Formula	Symmetry	Method	Volume per atom [A^3/atom]
C2N2S2	Fdd2	r2SCAN+D4	20.6
Ga2PdY	Cmcm, no. 63	GGA-PBEsol	17.9